First-principles data

When ScBiAl2O6 in R3 is calculated with MACE-MPA-0 (machine-learned potential), the bulk modulus K is 148 GPa.
We ran PET-OMAD-S+D3(BJ) (machine-learned potential) on HfSe2 in Pa-3 and found that its bulk modulus K is 94 GPa.